Simulation summary

interstitial C near the SiO₂ interfaces with the +c and −c polar faces of 4H-SiC (interface model 3), 3.6 Å into the 4H-SiC from interface 2, the C face, (000-1), of 4H-SiC against SiO2, bonded to 1 C + 3 Si at charge +2, bonded to 1 C + 3 Si at charge -2
functional: DFT-HSE06
remark: one site in one model; this method missed its lab check
thermodynamic transition level ε(+1/0) relative to the valence band maximum of amorphous SiO₂: 4.20 eV
trap level (+1/0) below E_C of a-SiO₂: 3.28 eV

interstitial hydrogen near the interface of SiO₂ with Si₀.₇₅Ge₀.₂₅(110) pseudomorphically strained to Si, host a-SiO₂, depth from interface 1: 1.3 Å, bonded neighbors: 1 O at q = +1, 1 Si at q = -1
functional: DFT-HSE06
remark: one site in one model; a metastable level; its rebonding leaves an atom further out short of a bond; this method missed its lab check
thermodynamic transition level ε(0/-1) relative to the valence band maximum of amorphous SiO₂: 4.07 eV
trap level (0/-1) below E_C of a-SiO₂: 3.40 eV

interstitial H near the interface of SiO2 on relaxed Si0.5Ge0.5(001), 0.3 Å into Si₀.₅Ge₀.₅ from interface 1, Si coordination 2 (charge +1) and 1 (charge -1)
functional: DFT-HSE06
remark: one site in one model; a metastable level; this method missed its lab check
thermodynamic transition level ε(0/-1) relative to the valence band maximum of amorphous SiO₂: 4.64 eV
trap level (0/-1) below E_C of a-SiO₂: 2.84 eV

Ga vacancy near the interface of SiO₂ on the polar faces of Al₀.₂₅Ga₀.₇₅N, 0.8 Å into the Al0.25Ga0.75N from interface 1, the metal face, (0001), of Al0.25Ga0.75N against SiO2, at a site bonded to 3 N + 1 O
functional: DFT-HSE06
remark: one site in one model; includes a wider rearrangement of the stack; this method missed its lab check
thermodynamic transition level ε(+1/-2) relative to the valence band maximum of amorphous SiO₂: 3.17 eV
trap level (+1/-2) below E_C of a-SiO₂: 4.30 eV